{"compound": "gas-phase reaction Ge(NEt2)2 → Ge(NEt2) + NEt2", "method": "a collision-limit estimate on CCSD(T)//PBE0-D3(BJ)", "remark": "not checked against measurements", "log10(k∞,max/s⁻¹) at 200 °C": -10.7, "log10(k∞,max/s⁻¹) at 300 °C": -5.3, "log10(k∞,max/s⁻¹) at 400 °C": -1.5}
{"compound": "gas-phase reaction Rh(EtCp)(CO)2 → Rh(CO)2 + EtCp", "method": "a collision-limit estimate on r²SCAN-D4//PBE0-D3(BJ)", "remark": "not checked against measurements", "log10(k∞,max/s⁻¹) at 200 °C": -18.9, "log10(k∞,max/s⁻¹) at 300 °C": -11.9, "log10(k∞,max/s⁻¹) at 400 °C": -7.1}
{"compound": "gas-phase reaction WCl4(OiPr)2 → WCl3(OiPr)2 + Cl", "method": "a collision-limit estimate on ωB97M-V//PBE0-D3(BJ)", "remark": "not checked against measurements; the functionals disagree widely", "log10(k∞,max/s⁻¹) at 200 °C": -7.8, "log10(k∞,max/s⁻¹) at 300 °C": -3.3, "log10(k∞,max/s⁻¹) at 400 °C": -0.2}
{"compound": "the gas-phase reaction GaEt3(OMe2) → GaEt3 + Me2O", "method": "a collision-limit estimate on CCSD(T)//PBE0-D3(BJ)", "remark": "not checked against measurements", "log10(k∞,max/s⁻¹) at 200 °C": 11.7, "log10(k∞,max/s⁻¹) at 300 °C": 12.7}
{"compound": "gas-phase reaction PI2 → PI + I", "method": "a collision-limit estimate on PBE0-D3(BJ)", "remark": "not checked against measurements", "log10(k∞,max/s⁻¹) at 200 °C": -7.0, "log10(k∞,max/s⁻¹) at 300 °C": -3.1, "log10(k∞,max/s⁻¹) at 400 °C": -0.3}
{"compound": "gas-phase reaction Mo(NtBu)2(OiPr)2 → Mo(NtBu)2(OiPr) + OiPr", "method": "a collision-limit estimate on ωB97M(2)//PBE0-D3(BJ)", "remark": "not checked against measurements", "log10(k∞,max/s⁻¹) at 200 °C": -22.8, "log10(k∞,max/s⁻¹) at 300 °C": -15.1, "log10(k∞,max/s⁻¹) at 400 °C": -9.7}
{"compound": "gas-phase reaction WO(NH2)4 → WO(NH2)3 + NH2", "method": "a collision-limit estimate on CCSD(T)//PBE0-D3(BJ)", "remark": "not checked against measurements", "log10(k∞,max/s⁻¹) at 200 °C": -12.7, "log10(k∞,max/s⁻¹) at 300 °C": -7.1, "log10(k∞,max/s⁻¹) at 400 °C": -3.2}
{"compound": "the gas-phase reaction Ni(CO)3(PMe3) → Ni(CO)3 + PMe3", "method": "a collision-limit estimate on CCSD(T)//PBE0-D3(BJ)", "remark": "not checked against measurements; the program warned about an electronic state", "log10(k∞,max/s⁻¹) at 200 °C": 1.9, "log10(k∞,max/s⁻¹) at 300 °C": 4.8, "log10(k∞,max/s⁻¹) at 400 °C": 6.9}
{"compound": "gas-phase reaction La(OtBu)3 → La(OtBu)2 + OtBu", "method": "a collision-limit estimate on r²SCAN-D4//PBE0-D3(BJ)", "remark": "not checked against measurements", "log10(k∞,max/s⁻¹) at 200 °C": -28.0, "log10(k∞,max/s⁻¹) at 300 °C": -19.6, "log10(k∞,max/s⁻¹) at 400 °C": -13.7}
{"compound": "gas-phase reaction Si(NCO)4 → Si(NCO)3 + NCO", "method": "a collision-limit estimate on ωB97M-V//PBE0-D3(BJ)", "remark": "not checked against measurements", "log10(k∞,max/s⁻¹) at 200 °C": -38.4, "log10(k∞,max/s⁻¹) at 300 °C": -28.3, "log10(k∞,max/s⁻¹) at 400 °C": -21.2}
{"compound": "the gas-phase reaction BEt2 → BEt + Et", "method": "a collision-limit estimate on CCSD(T)//PBE0-D3(BJ)", "remark": "not checked against measurements", "log10(k∞,max/s⁻¹) at 200 °C": -12.8, "log10(k∞,max/s⁻¹) at 300 °C": -7.2, "log10(k∞,max/s⁻¹) at 400 °C": -3.3}
{"compound": "gas-phase reaction TaCl5(AsH3) → TaCl5 + AsH3", "method": "a collision-limit estimate on r²SCAN-D4//PBE0-D3(BJ)", "remark": "not checked against measurements; at the collision or kT/h limit", "log10(k∞,max/s⁻¹) at 200 °C": 13.0, "log10(k∞,max/s⁻¹) at 300 °C": 13.1}
{"compound": "gas-phase reaction Ta(NEt)F3 → Ta(NEt)F2 + F", "method": "a collision-limit estimate on CCSD(T)//PBE0-D3(BJ)", "remark": "not checked against measurements", "log10(k∞,max/s⁻¹) at 200 °C": -51.2, "log10(k∞,max/s⁻¹) at 300 °C": -39.3, "log10(k∞,max/s⁻¹) at 400 °C": -30.9}
{"compound": "the gas-phase reaction Mn(CF3)(CO)5 → Mn(CF3)(CO)4 + CO", "method": "a collision-limit estimate on ωB97M(2)//PBE0-D3(BJ)", "remark": "not checked against measurements", "log10(k∞,max/s⁻¹) at 200 °C": -1.5, "log10(k∞,max/s⁻¹) at 300 °C": 1.8, "log10(k∞,max/s⁻¹) at 400 °C": 4.1}
{"compound": "the gas-phase reaction Cr(dmap)3 → Cr(dmap)2 + dmap", "system": "dmap: 1-dimethylamino-2-propoxo", "method": "a collision-limit estimate on ωB97M(2)//PBE0-D3(BJ)", "remark": "not checked against measurements", "log10(k∞,max/s⁻¹) at 200 °C": -11.1, "log10(k∞,max/s⁻¹) at 300 °C": -5.3, "log10(k∞,max/s⁻¹) at 400 °C": -1.2}
{"compound": "the gas-phase reaction ZrMe2 → ZrMe + Me", "method": "a collision-limit estimate on PBE0-D3(BJ)", "remark": "not checked against measurements; a ground state's spin is unsure", "log10(k∞,max/s⁻¹) at 200 °C": -15.6, "log10(k∞,max/s⁻¹) at 300 °C": -9.9, "log10(k∞,max/s⁻¹) at 400 °C": -5.9}
{"compound": "gas-phase reaction Se(nPr)2 → Se(nPr) + nPr", "method": "a collision-limit estimate on CCSD(T)//PBE0-D3(BJ)", "remark": "not checked against measurements", "log10(k∞,max/s⁻¹) at 200 °C": -9.4, "log10(k∞,max/s⁻¹) at 300 °C": -4.2, "log10(k∞,max/s⁻¹) at 400 °C": -0.5}
{"compound": "gas-phase reaction [GaH2(OEt)]2 → 2 GaH2(OEt)", "method": "a collision-limit estimate on ωB97M-V//PBE0-D3(BJ)", "remark": "not checked against measurements", "log10(k∞,max/s⁻¹) at 200 °C": -0.9, "log10(k∞,max/s⁻¹) at 300 °C": 2.7, "log10(k∞,max/s⁻¹) at 400 °C": 5.3}
{"compound": "the gas-phase reaction NbCl5(PH3) → NbCl5 + PH3", "method": "a collision-limit estimate on CCSD(T)//PBE0-D3(BJ)", "remark": "not checked against measurements", "log10(k∞,max/s⁻¹) at 200 °C": 11.4, "log10(k∞,max/s⁻¹) at 300 °C": 12.5}
{"compound": "the gas-phase reaction InH2Br → InHBr + H", "method": "a collision-limit estimate on PBE0-D3(BJ)", "remark": "not checked against measurements", "log10(k∞,max/s⁻¹) at 200 °C": -13.5, "log10(k∞,max/s⁻¹) at 300 °C": -8.2, "log10(k∞,max/s⁻¹) at 400 °C": -4.5}
{"compound": "gas-phase reaction [Ag(NMe2)]2 → 2 Ag(NMe2)", "method": "a collision-limit estimate on ωB97M(2)//PBE0-D3(BJ)", "remark": "not checked against measurements", "log10(k∞,max/s⁻¹) at 200 °C": -3.6, "log10(k∞,max/s⁻¹) at 300 °C": 0.4, "log10(k∞,max/s⁻¹) at 400 °C": 3.2}
{"compound": "gas-phase reaction GaMe2Et → GaMeEt + Me", "method": "a collision-limit estimate on PBE0-D3(BJ)", "remark": "not checked against measurements", "log10(k∞,max/s⁻¹) at 200 °C": -15.8, "log10(k∞,max/s⁻¹) at 300 °C": -9.9, "log10(k∞,max/s⁻¹) at 400 °C": -5.7}
{"compound": "gas-phase reaction SeMe(SMe) → SeMe + SMe", "method": "a collision-limit estimate on ωB97M-V//PBE0-D3(BJ)", "remark": "not checked against measurements", "log10(k∞,max/s⁻¹) at 200 °C": -7.6, "log10(k∞,max/s⁻¹) at 300 °C": -3.2, "log10(k∞,max/s⁻¹) at 400 °C": -0.1}
{"compound": "gas-phase reaction Mg(iPr-amd)2 → Mg(iPr-amd) + iPr-amd", "system": "iPr-amd: N,N'-diisopropylacetamidinato", "method": "a collision-limit estimate on ωB97M(2)//PBE0-D3(BJ)", "remark": "not checked against measurements", "log10(k∞,max/s⁻¹) at 200 °C": -27.3, "log10(k∞,max/s⁻¹) at 300 °C": -18.8, "log10(k∞,max/s⁻¹) at 400 °C": -12.8}